Computed values

| compound | space group | case | method | remark | result |
|---|---|---|---|---|---|
| m-HfO2 | - | point defect O_i, net spin 1 μB at charge +1 and 0 μB at charge 0 | DD-r2SCAN | one vibration describes it poorly; the host also self-traps holes; from an extrapolated curve; such barriers missed their lab check, and real ones can be far lower | classical capture barrier from the configuration-coordinate curves (hole capture at charge 0) 0.00 eV; Marcus capture barrier (hole capture at charge 0) 0.01 eV |
| 4H-SiC | - | point defect Be_C, on the quasi-cubic site of C, net spin 1 μB at charge -1 and 0 μB at charge -2 | r2SCAN | the same atoms are lower as another defect; from an extrapolated curve; such barriers missed their lab check, and real ones can be far lower | classical capture barrier from the configuration-coordinate curves (hole capture at charge -2) 1.44 eV |
| β-Si3N4 | P63/m | Pd on Si's site, net spin 1 μB at charge -3 and 0 μB at charge -4 | r2SCAN | an unsure charge correction; such barriers missed their lab check, and real ones can be far lower | classical capture barrier from the configuration-coordinate curves (electron capture at charge -3) 0.01 eV; Marcus capture barrier (electron capture at charge -3) 0.01 eV; Marcus capture barrier (hole capture at charge -4) 1.96 eV |